Formula; Space group; System; Theory; Remark; Result
gaseous Se(iPr); -; name: isopropylselenium; ωB97M-V without VV10//ωB97X-D3(BJ); not checked against measurements; mean static electronic polarizability ⟨α⟩ 9.97 Å3
hydroxylated (-111) face of monoclinic-phase ZrO2 bearing 4.5 bridging OH groups per square nanometer; -; "surface Zr atom (bonded to 7 O; 1.5 Å below the adsorbate-free surface's top heavy atom) beside reacted benzotriazole (split into C6H4N3 (on Zr) and H (on O)), surface coverage 0.75 nm⁻²"; r2SCAN ΔSCF on r2SCAN+rVV10 geometries; "its lab check passed, but had no case like this; its calibration, in a metal, may not carry over; other products may be lower; less sure for a transition metal in a compound"; Zr 3d5/2 BE (vs. E_vac of the adsorbate-free surface, one-point calibration to experiment) 185.87 eV
OH-functionalized amorphous SiO2 at 4.1 OH/nm²; -; etch step (*O)3SiF + Cl2(g) → (*O)2SiClF + *OCl (Cl2 breaking the Si-O back bond), Si site with initial bond lengths Si-F 1.58 Å and Si-O 1.60, 1.61, 1.63 Å, breaking the 1.63 Å bond, 1.45 nm² cell; r2SCAN+rVV10; "one patch of a glass that a learned potential made; one site of one small amorphous model; the reference surface relaxed to a lower form; the surface is metastable, as it has a lower form"; "pre-reaction highest occupied energy level of the slab with respect to vacuum -8.31 eV; LUMO level of the slab before the etch step (E_vac = 0) -2.09 eV; outward dipole moment of the cell with the products adsorbed, relative to the unreacted surface 0.29 e Å"
gallium-doped 4H-SiC (P6_3mc) containing 1.3×10²¹ cm⁻³ of substitutional Ga_Si (2.78% of that sublattice); -; periodic array of neutral dopants, site beside 4 C (hexagonal), at the undoped r2SCAN lattice, site symmetry 3m; r²SCAN; "not checked against measurements; another form is close in energy, and other methods may prefer it"; "stress-free strain along c 0.282 %; in-plane lattice strain (⊥ c) on relaxing the cell 0.143 %; Δa/a per unit doping concentration 1.41 Å3; calculated energy gap change attributable purely to doping-induced lattice strain -0.007 eV"
InGaZnO4 with an amorphous structure; -; "In atom (with a share of the trapped electrons; neighbours O at 2.05, 2.22, 2.31, 2.32 and 2.47 Å; nearest metal In at 2.84 Å; 2.14 Å from the defect) at an O vacancy (charge 0; the missing O was bonded to 3 In and 1 Zn; nearest metals In at 1.3 Å, In at 2.1 Å, Zn at 2.2 Å, In at 2.9 Å and Ga at 3.0 Å)"; LAK on r2SCAN geometries; "such values missed their lab check, which had only other elements; a learned potential made the glass"; "¹¹⁵In NMR quadrupolar coupling parameter C_Q -355 MHz; electric-field-gradient (EFG) asymmetry η 0.42"
amorphous WO3 with an OH density of 4.1 nm⁻², as a model of native W oxide; -; reaction O-H* + HfCp(OMe)3 → O-Hf(C5H5)(OMe)2* + MeOH (HfCp(OMe)3 = (cyclopentadienyl)trimethoxohafnium), 1.46 nm² slab cell, gas phase at 10 Pa; transition-state theory on optB88-vdW//r2SCAN+rVV10; "r2SCAN+rVV10 missed its lab check on sticking probabilities; a structure isn't fully relaxed; an upper limit; no saddle was found; one patch of a glass that a learned potential made; the adsorbed molecule has a nearly broken bond"; "lg(r_net / s⁻¹) per site, competing pathways excluded, T = 150 °C 4.1; lg(r_net / s⁻¹) per site, competing pathways excluded, T = 250 °C 4.1; lg(r_net / s⁻¹) per site, competing pathways excluded, T = 350 °C 4.1; lg(r_net / s⁻¹) per site, competing pathways excluded, T = 450 °C 4.0"
amorphous indium gallium zinc oxide with an atomic ratio of In:Ga:Zn = 10:1:1; -; "In atom (bonded to 4 O; 3.08 Å from the defect) at an O vacancy holding one H (charge +1; as H on metal; the missing O was bonded to 3 In; nearest metals In at 2.0 Å, In at 2.3 Å, In at 2.4 Å, In at 3.1 Å and In at 3.6 Å)"; HSE06 on r2SCAN geometries; "such values missed their lab check, which had only other elements; a learned potential made the glass"; ¹¹⁵In NMR quadrupolar coupling parameter C_Q 175 MHz
single Mo atom on unsupported pristine trigonal-prismatic (1H) monolayer WSe2 at 2% equibiaxial tensile strain; -; -; rev-vdW-DF2 on r2SCAN+rVV10 geometries; "the same calculation in r2SCAN+rVV10 missed its lab check; the top is a crossing of two electronic states"; energy of the transition state for crossing the sheet, with the free atom as zero -0.68 eV
atomic O adsorbed on fluorinated rutile SnO2(110), with 4.7 terminal F and 4.7 bridging F per nm²; -; coverage of 0.78 nm⁻²; rev-vdW-DF2//r2SCAN+rVV10; "not checked against measurements; depends on the slab's thickness"; "binding energy to the surface (negative if bound) -0.88 eV; ΔE_ads relative to ½ O2(g) 2.20 eV"
SiH(ads) on CoSi(100), mixed Co–Si termination; -; supercell area of 1.17 nm²; r2SCAN+rVV10//rev-vdW-DF2; "not checked against measurements; the slab's lower magnetic state isn't used"; "E_f per adsorbate at 0.9 nm⁻² (average, referenced to SiH4(g) and H2(g)) -0.50 eV; E_f per adsorbate at 2.6 nm⁻² (average, referenced to SiH4(g) and H2(g)) -0.79 eV; E_f per adsorbate at 5.1 nm⁻² (average, referenced to SiH4(g) and H2(g)) -0.79 eV; E_f per adsorbate at 7.7 nm⁻² (average, referenced to SiH4(g) and H2(g)) -0.77 eV; E_f per adsorbate at 10.2 nm⁻² (average, referenced to SiH4(g) and H2(g)) -0.71 eV; E_f per adsorbate at 12.8 nm⁻² (average, referenced to SiH4(g) and H2(g)) -0.52 eV"
bare Mo(110); -; "C atom (in CO; bonded to O, and to 3 Mo of the surface) of the adsorbed product of the step CoCp(CO)2 → Co(C5H5)(CO)* + CO*, coverage 0.89 per nm²"; r2SCAN ΔSCF on r2SCAN+rVV10 geometries; "its lab check passed, but had no case like this; the product may have lower forms"; E_B(C 1s) (E_F = 0, calibrated to one experimental line) 284.49 eV
Cu; Fm-3m; free-standing 1.39 nm thick (110) film, 11 atomic layers, 300 K, current along [001]; r²SCAN; not checked against measurements; "ballistic Landauer conductance per width 17.5 G₀/nm; ballistic Landauer conductance per cross-sectional area G/A 0.973 ×10¹⁵ S/m²; ballistic G/A as a fraction of the bulk value 0.879; relative conductivity σ/σ_bulk (constant-τ approximation, same τ for both) 0.791"